PBEsol on HSE06 geometries predicts that the Mn_{i} defect in diamond-cubic Ge (at the measured lattice, charge +1, spin 2, about C3v symmetry, nucleus: Ge with 4 Ge at 2.45 Å, 4.91 Å from the atom with the most spin) (remark: the isotropic part lacks core polarization) has an isotropic ⁷³Ge hyperfine coupling a of 4.48 MHz and an axial ⁷³Ge hyperfine coupling b (A∥ = a + 2b) of -0.10 MHz.